r²SCAN+rVV10 predicts that the (100) FeCd4OSe4 surface (I-4) (13.6 Å thick film) has a DOS near E_F (about ±0.2 eV) of 0.168 states/eV per atom, a spin polarisation in the vicinity of the Fermi level of -93.90 % and a largest atomic spin magnetic moment of 3.423 Bohr magnetons.
HISS predicts that the (001) Rh2Mo surface (Pnma) (4.1 Å thick film) has a DOS near E_F (about ±0.2 eV) of 0.625 states/eV per atom.
DFT-PBEsol gives the (110) Pd3Te2 surface (Cmcm) (3.7 Å thick film) (remark: doubtful) a DOS near E_F (about ±0.2 eV) of 0.585 states/eV per atom.
DFT-PBEsol gives a slab model of the (100) surface of CoGe2 (roughly 7 Å in thickness, outermost Co sites occupied by Pt) a DOS near E_F (about ±0.2 eV) of 0.537 states/eV per atom.
BEEF-vdW predicts that Sc4O5 (I4/m) has a DOS near E_F (about ±0.2 eV) of 0.332 states/eV per atom.
N12 predicts that the (10-11) Cu2Pt3 surface (R-3m) (9.4 Å thick film) has a DOS near E_F (about ±0.2 eV) of 0.994 states/eV per atom.
DFT-r2SCAN gives the (100) NbSrO3 surface (I4/mcm) (11.3 Å thick film) a DOS near E_F (about ±0.2 eV) of 0.358 states/eV per atom.
DFT-PBEsol gives CuAu3 (I4/mmm) (remark: doubtful) a DOS near E_F (about ±0.2 eV) of 0.255 states/eV per atom.
SG4 gives the (100) Al6Au2Pd surface (Immm) (6.3 Å thick film) (remark: doubtful) a DOS near E_F (about ±0.2 eV) of 0.347 states/eV per atom.
r²SCAN+SOC predicts that the (11-20) surface of Sc4Pt2AuAg (R-3m) (7.0 Å film) has a DOS near E_F (about ±0.2 eV) of 0.609 states/eV per atom.
vdW-DF2 gives Ni2PtRh (P4mm) a DOS near E_F (about ±0.2 eV) of 1.751 states/eV per atom, a Fermi-surface average of v_F of 2.454 10⁵ m/s, a spin polarisation in the vicinity of the Fermi level of -14.39 % and a largest atomic spin magnetic moment of 0.488 Bohr magnetons.
DFT (LDA) predicts that the (001) surface of Mg8In3 (C2/m) (11.1 Å film) has a DOS near E_F (about ±0.2 eV) of 0.507 states/eV per atom.
DFT-HSE06 predicts that the (10-10) Cu3Ni3Ti2 surface (R32) (7.8 Å thick film) has a DOS near E_F (about ±0.2 eV) of 0.413 states/eV per atom.
DFT-HSE06 gives the (100) In7Au2Sr3 surface (C2/m) (15.0 Å thick film) (remark: doubtful) a DOS near E_F (about ±0.2 eV) of 0.397 states/eV per atom.
DFT-r2SCAN gives AgCa2 (I4/mcm) a DOS near E_F (about ±0.2 eV) of 0.718 states/eV per atom.
DFT-PBEsol predicts that the (11-20) Au6PdBa2Si surface (R-3m) (9.9 Å thick film) has a DOS near E_F (about ±0.2 eV) of 0.276 states/eV per atom.
DFT-r2SCAN gives the (10-10) TiZrGe surface (P-62m) (12.2 Å thick film) a DOS near E_F (about ±0.2 eV) of 0.931 states/eV per atom.
vdW-DF-C09 predicts that the (110) surface of Sc3Ru2Cu (P4/mmm) (6.8 Å film) (remark: doubtful) has a DOS near E_F (about ±0.2 eV) of 0.914 states/eV per atom.
r²SCAN+SOC predicts that Y2PTe (P63/mmc) has a DOS near E_F (about ±0.2 eV) of 0.426 states/eV per atom.
DFT-PBEsol predicts that the (101) In5Rh4Ir surface (P4/mmm) (12.2 Å thick film) has a DOS near E_F (about ±0.2 eV) of 0.501 states/eV per atom.
DFT-HSE06 gives SnV8 (I4/mmm) a DOS near E_F (about ±0.2 eV) of 0.739 states/eV per atom.
DFT-PBEsol gives Al2Nb2Ti3 (R-3m) a DOS near E_F (about ±0.2 eV) of 1.186 states/eV per atom.
DFT-PBEsol predicts that the (110) Al5Ni3PtIr surface (P4mm) (8.2 Å thick film) has a DOS near E_F (about ±0.2 eV) of 0.450 states/eV per atom.
DFT (LDA) gives the (100) Mo8V3 surface (C2/m) (4.7 Å thick film) a DOS near E_F (about ±0.2 eV) of 1.077 states/eV per atom.